Simulation summary

Crystal  Symmetry  System  Functional  Remark  ΔE_f [eV]
CaLa4Ag5  P4/mmm, no. 123  neutral silver antisite on the calcium site (Ag_{Ca}), 40 atoms per supercell, pure elements as reference  r2SCAN meta-GGA  -  1.05
TiMnO4  P2/c, no. 13  neutral missing titanium atom (v_{Ti}), 24 atoms per supercell, pure elements as reference  r2SCAN+rVV10  not the ground state  14.05
In4Al2P5Sb  P1, no. 1  neutral missing indium atom (v_{In}) (site 3 of 4), 48 atoms per supercell, pure elements as reference  r2SCAN meta-GGA  doubtful  4.62
Cd5Hg2Se7  P1, no. 1  neutral mercury antisite on the cadmium site (Hg_{Cd}) (site 3 of 5), 28 atoms per supercell, pure elements as reference  r2SCAN+D3(BJ)-ATM  -  1.01
BaPbSn2O6  Pmm2, no. 25  neutral barium interstitial (Ba_{i}), 40 atoms per supercell, pure elements as reference  DFT-LDA  doubtful: it includes the strain energy of another functional's geometry  3.13
In2Ga2PAs3  P-4m2, no. 115  neutral phosphorus antisite on the indium site (P_{In}), 32 atoms per supercell, pure elements as reference  HSE06 hybrid DFT  doubtful: it includes the strain energy of another functional's geometry  2.83
TiHfCN  Pmm2  neutral Ti-on-Hf antisite (next to 2 C and 4 N), 32-atom cell, from the pure elements  HSE06 hybrid DFT  doubtful: it includes the strain energy of another functional's geometry  0.26
Ni5Sn  R32, no. 155  neutral missing nickel atom (v_{Ni}) (next to 10 Ni and 2 Sn), nickel-rich, 24 atoms/cell  r2SCAN meta-GGA  -  1.08
Mn2FeTaO6  R3, no. 146  neutral missing iron atom (v_{Fe}), 40 atoms per supercell, pure elements as reference  MS-B86bl  doubtful: it includes the strain energy of another functional's geometry  0.86
LaSc2Zn  P4/mmm, no. 123  neutral missing zinc atom (v_{Zn}), 32 atoms per supercell, pure elements as reference  HSE06 hybrid DFT  doubtful: it includes the strain energy of another functional's geometry  1.93
HgZn2SeTe2  P1, no. 1  neutral missing selenium atom (v_{Se}) (site 1 of 2), 24 atoms per supercell, pure elements as reference  DFT (PBEsol)  -  1.99
VCo4Al5  P4/mmm, no. 123  neutral missing vanadium atom (Va_{V}), 40 atoms per supercell, pure elements as reference  HSE06 hybrid DFT  doubtful: it includes the strain energy of another functional's geometry  1.53
Mg2Ag3Cd3  P-6m2, no. 187  neutral missing cadmium atom (v_{Cd}), 24 atoms per supercell, pure elements as reference  DFT (PBEsol)  -  0.73
Hg3Zn3Se2Te4  Pmm2, no. 25  neutral missing mercury atom (v_{Hg}) (site 2 of 3), 24 atoms per supercell, pure elements as reference  PET-OMAD-S (machine-learned potential)  -  1.01
Mn2Ni3Ge  R-3m, no. 166  neutral nickel antisite on the germanium site (Ni_{Ge}), 24 atoms per supercell, pure elements as reference  DFT (PBEsol)  -  1.07
Ga2O3  R3m, no. 160  neutral missing oxygen atom (v_{O}) (site 3 of 3), gallium-rich, 35 atoms/cell  MACE-MPA-0 (machine-learned potential)  -  0.66